compound, space group, case, theory, result
(10-10) AuBi2Sb surface, "R-3m, no. 166", 7.4 Å slab, DFT (r2SCAN), γ_surf 0.35 J m⁻²
Zn3Mo2O9, "P2_1/m, no. 11", "vanadium dopant on a Zn site (site 2 of 3), site fraction 1/6", optPBE-vdW, net spin magnetization integrated over the cell 3.001 μ_B; largest atomic spin magnetic moment 2.170 μ_B